First-principles data

Task: estimate the the study of a defect in HSE06 (on r²SCAN+rVV10's structures) result for a hydrogen interstitial defect (H(i)) in ZrBa4N4 (P-1, no. 2).
Answer: defect acceptor charge transition level (CTL) relative to E_V from the HSE06 hybrid functional 1.24 eV, deepest defect level from the nearest band edge (HSE06) 0.66 eV and HSE06 donor level of H_i below the conduction band minimum 0.66 eV

Q: What does an optimally tuned hybrid with spin-orbit coupling give for Sr2P2Se6 (P21/c, no. 14)?
A: The calculated energy band gap is 3.83 eV.